Calculated properties

## TaNbCl8 in C2, No. 5
HSE06 results
remark: doubtful: it includes the strain energy of another functional's geometry
E_mix (ref. NbCl4 and TaCl4, both C2/m): -4.342 meV/atom